Simulation summary

Crystal & System & Method & Remark & Result \\
\hline
the reaction Cu(dmap)2* → Cu(dmap)* + dmap* on Al-terminated θ-CuAl2(001) & dmap: 1-dimethylamino-2-propoxide & harmonic transition-state theory on r2SCAN+rVV10//rev-vdW-DF2 & the same calculation in rev-vdW-DF2 missed its lab check on barriers & log10 of the backward rate constant in site⁻¹ s⁻¹ at 300 °C and unit coverages 0.2 \\
Al(CH$_3$)$_3$* → Al(CH$_3$)$_2$* + CH$_3$* over CoAl(110) terminated by Al and Co, CO precoverage 6.6 nm⁻² & 0.91 nm² cell & harmonic transition-state theory on r2SCAN+rVV10//rev-vdW-DF2 & the same calculation in rev-vdW-DF2 missed its lab check on clean surfaces' barriers; the layer rearranges into a higher form than its reference, and a lower one may exist; no saddle, as the path falls straight to the products; the slab's lower magnetic state isn't used; DFT didn't follow the whole path & log10 of the backward rate constant in site⁻¹ s⁻¹ at 300 °C and unit coverages 2.0; log₁₀ of the reaction probability per gas-surface collision at 300 °C, without blocking by the layer 0.0 \\
scission of surface-bound CHN(C)CHCHN into surface-bound CHCHN and CHNC on the Co/Si termination of CoSi$_2$(110) & - & harmonic transition-state theory on r2SCAN+rVV10//rev-vdW-DF2 & the same calculation in rev-vdW-DF2 missed its lab check on barriers; the barrier may be far too high, as the path may not begin at the reactant's lowest pose & log10 of the backward rate constant in site⁻¹ s⁻¹ at 300 °C and unit coverages 0.8 \\
surface reaction Ru(cyclo[CH$_2$CHCHCHCHCH])(CO)$_3$_ads → Ru(CO)$_3$_ads + cyclo[CH$_2$CHCHCHCHCH]_ads on Ru(0001) & - & harmonic transition-state theory on optB88-vdW//rev-vdW-DF2 & the same calculation in rev-vdW-DF2 missed its lab check on barriers; a ligand is bound by another atom than usual; the saddle is mainly another motion than the bond's breaking & log10 of the backward rate constant in site⁻¹ s⁻¹ at 300 °C and unit coverages 3.9 \\
reaction Hf(MeCp)2(NH)* → Hf(MeCp)(NH)* + (MeCp)* on Hf/N-terminated HfN(100) & - & harmonic transition-state theory on rev-vdW-DF2 & this method missed its lab check on barriers & log10 of the backward rate constant in site⁻¹ s⁻¹ at 300 °C and unit coverages 8.9 \\
decomposition of adsorbed SiHCl$_3$ to adsorbed SiHCl$_2$ and adsorbed Cl on silicon-terminated C54 TiSi$_2$(111) with 5.9 preadsorbed iodine atoms per square nanometer & 1.36 nm² cell & harmonic transition-state theory on optB88-vdW//rev-vdW-DF2 & the same calculation in rev-vdW-DF2 missed its lab check on clean surfaces' barriers; the surface itself rearranges; an adsorbed state may be short-lived; the layer has a lower arrangement that the search missed; only an estimate, as no saddle converged & log10 of the backward rate constant in site⁻¹ s⁻¹ at 300 °C and unit coverages -1.2 \\
the reaction MoOCl4* → MoOCl3* + Cl* on Mo(110) precovered with 8.0 Cl per nm² & 1.12 nm² cell & harmonic transition-state theory on r2SCAN+rVV10//rev-vdW-DF2 & the same calculation in rev-vdW-DF2 missed its lab check on clean surfaces' barriers; the layer rearranges into a higher form than its reference, and a lower one may exist; only an estimate, as no saddle converged & log10 of the backward rate constant in site⁻¹ s⁻¹ at 300 °C and unit coverages 10.6 \\
the reaction Rh(CH2CHCHCH2)(Cp)* → Rh(cyclo[CCHCHCHCH])(CH2CHCHCH2)* + H* on Rh(211) & - & harmonic transition-state theory on rev-vdW-DF2 & this method missed its lab check on barriers; an adsorbate's ring lies on the surface, and has nearly left its metal & log10 of the backward rate constant in site⁻¹ s⁻¹ at 300 °C and unit coverages 0.0 \\
SiH$_2$Cl$_2$(a) → SiHCl$_2$(a) + H(a) on Si-terminated NiSi$_2$(111) predosed to a coverage of 8.7 Cl atoms/nm² & 1.15 nm² cell & harmonic transition-state theory on RPBE//rev-vdW-DF2 & the surface itself rearranges; an adsorbed state may be short-lived & log10 of the backward rate constant in site⁻¹ s⁻¹ at 300 °C and unit coverages 5.3 \\
reaction SiH3CH3* → CH3* + SiH3* on Si-terminated tetragonal MoSi2(112) precovered with 3.6 (Cp) per nm² & 1.65 nm² cell & harmonic transition-state theory on RPBE//rev-vdW-DF2 & the layer rearranges into a higher form than its reference, and a lower one may exist; the barrier may be too high, as the path starts above the reactants' lowest state; the search may have missed a lower arrangement of the layer & log10 of the backward rate constant in site⁻¹ s⁻¹ at 300 °C and unit coverages -7.8 \\
reaction Ni(iPr-dad)2* + O* → Ni(CH3CH(CH3)NCHCHNC(CH3)CH3)(iPr-dad)* + OH* on Ni(111) & iPr-dad: 1,4-diisopropyl-1,4-diazabutadiene & harmonic transition-state theory on r2SCAN+rVV10//rev-vdW-DF2 & the same calculation in rev-vdW-DF2 missed its lab check on barriers; its magnetic state may differ from rev-vdW-DF2's; close to its periodic image, so may depend on the cell's size & log10 of the backward rate constant in site⁻¹ s⁻¹ at 300 °C and unit coverages -5.1 \\
the reaction SiH3CH3* → CH3* + SiH3* on Co/Si-terminated CoSi(100) precovered with 1.9 (Cp) per nm² & 1.56 nm² cell & harmonic transition-state theory on RPBE//rev-vdW-DF2 & - & log10 of the backward rate constant in site⁻¹ s⁻¹ at 300 °C and unit coverages 3.5; log₁₀ of the reaction probability per gas-surface collision at 300 °C, without blocking by the layer -11.4 \\
Si$_2$H$_6$(a) → SiH$_3$SiH$_2$(a) + H(a) on Si-terminated Mo$_3$Si(110) predosed to a coverage of 5.9 I atoms/nm² & 1.35 nm² cell & harmonic transition-state theory on r2SCAN+rVV10//rev-vdW-DF2 & the same calculation in rev-vdW-DF2 missed its lab check on clean surfaces' barriers; getting through the layer probably has a higher barrier & log10 of the backward rate constant in site⁻¹ s⁻¹ at 300 °C and unit coverages 10.5; log₁₀ of the reaction probability per gas-surface collision at 300 °C, without blocking by the layer -5.0 \\
the reaction Al(C2H5)3* + RuCl2(CO)3* → Al(C2H5)3Cl* + RuCl(CO)3* on Al/Ru-terminated RuAl(110) & - & harmonic transition-state theory on r2SCAN+rVV10//rev-vdW-DF2 & the same calculation in rev-vdW-DF2 missed its lab check on barriers; a bond is so stretched that an adsorbate may be little more than its pieces; the barrier may be too low, as DFT didn't follow the whole path; the slab's lower magnetic state isn't used & log10 of the backward rate constant in site⁻¹ s⁻¹ at 300 °C and unit coverages 3.1 \\
reaction IrF* → Ir* + F* on Si-terminated IrSi(011) (axes b < a < c) precovered with 5.1 F per nm² & 1.57 nm² cell & harmonic transition-state theory on rev-vdW-DF2 & this method missed its lab check on clean surfaces' barriers; the surface itself rearranges; the layer rearranges into a higher form than its reference, and a lower one may exist; an adsorbed state may be short-lived & log10 of the backward rate constant in site⁻¹ s⁻¹ at 300 °C and unit coverages 9.8 \\
Al(iPr-amd)Cl2* → AlCl2* + iPr-amd* on the Al-terminated Ni2Al3(10-11) surface & iPr-amd: N,N'-diisopropylacetamidinate & harmonic transition-state theory on RPBE//rev-vdW-DF2 & - & log10 of the backward rate constant in site⁻¹ s⁻¹ at 300 °C and unit coverages -2.9; reactive sticking coefficient at 300 °C (log10) -16.2 \\
the reaction H2* → 2 H* on Al-terminated Al3Ti(110) precovered with 11.4 Cl per nm² & 1.4 nm² cell & harmonic transition-state theory on optB88-vdW//rev-vdW-DF2 & the same calculation in rev-vdW-DF2 missed its lab check on clean surfaces' barriers; the surface itself rearranges; the layer rearranges into a lower form than its reference; an adsorbed state may be short-lived; the layer has a lower arrangement that the search missed; the barrier may be far too high, as the path may not begin at the reactant's lowest pose; may include a further rebuilding of the surface; a lower path may have been missed; DFT didn't follow the whole path & log10 of the backward rate constant in site⁻¹ s⁻¹ at 300 °C and unit coverages 2.9 \\
cleavage of chlorine from surface-bound SiCl$_3$OH, with SiCl$_2$OH and Cl both staying adsorbed, on Mo$_5$Si$_3$(110) terminated by silicon & - & harmonic transition-state theory on RPBE//rev-vdW-DF2 & - & log10 of the backward rate constant in site⁻¹ s⁻¹ at 300 °C and unit coverages -2.9; reactive sticking coefficient at 300 °C (log10) -14.0 \\
reaction Ti(CH3)2Cp2* → Ti(cyclo[CCHCHCHCH])(CH3)2(Cp)* + H* on N/Ti-terminated TiN(100) & - & harmonic transition-state theory on RPBE//rev-vdW-DF2 & - & log10 of the backward rate constant in site⁻¹ s⁻¹ at 300 °C and unit coverages 13.1; reactive sticking coefficient at 300 °C (log10) -22.5 \\
c-[C(CH$_2$CH)CHCHCHCH]* + O* → c-[C(CH$_2$C)CHCHCHCH]* + OH* on Ir(100) & - & harmonic transition-state theory on optB88-vdW//rev-vdW-DF2 & the same calculation in rev-vdW-DF2 missed its lab check on barriers & log10 of the backward rate constant in site⁻¹ s⁻¹ at 300 °C and unit coverages 8.2 \\
surface AlH(CH$_3$)$_2$ splitting into AlH(CH$_3$) and CH$_3$, all adsorbed, on Al/Ni-terminated NiAl(110) precovered with 7.5 CH$_3$ per nm² & 0.94 nm² cell & harmonic transition-state theory on r2SCAN+rVV10//rev-vdW-DF2 & the same calculation in rev-vdW-DF2 missed its lab check on clean surfaces' barriers; the layer rearranges into a lower form than its reference; the barrier may be far too high, as the path may not begin at the reactant's lowest pose; counts from the reactant's rearranged layer; the top may be too high, as its layer is in a higher form than the reactant's & log10 of the backward rate constant in site⁻¹ s⁻¹ at 300 °C and unit coverages 1.4 \\
surface reaction HfBr$_4$* + SiH$_3$* → HfBr$_3$* + SiH$_3$Br* on an Si-terminated (210) slab of HfSi (axes b < c < a) & - & harmonic transition-state theory on RPBE//rev-vdW-DF2 & close to its periodic image, so may depend on the cell's size & log10 of the backward rate constant in site⁻¹ s⁻¹ at 300 °C and unit coverages 3.5 \\
the reaction SiH3CH3* → CH3* + SiH3* on Ni-terminated δ-Ni2Si(100) (axes b < a < c) precovered with 2.9 PF3 per nm² & 1.05 nm² cell & harmonic transition-state theory on optB88-vdW//rev-vdW-DF2 & the same calculation in rev-vdW-DF2 missed its lab check on clean surfaces' barriers; the layer rearranges into a higher form than its reference, and a lower one may exist; the barrier may be too high, as the path starts above the reactants' lowest state & log10 of the backward rate constant in site⁻¹ s⁻¹ at 300 °C and unit coverages 2.8 \\
the reaction Mo(NH)I3* → Mo(HI)NI2* on Mo/N-terminated β-Mo2N(001) & - & harmonic transition-state theory on r2SCAN+rVV10//rev-vdW-DF2 & the same calculation in rev-vdW-DF2 missed its lab check on barriers; only an estimate, as no saddle converged & log10 of the reverse rate constant in s⁻¹ at 300 °C 8.5 \\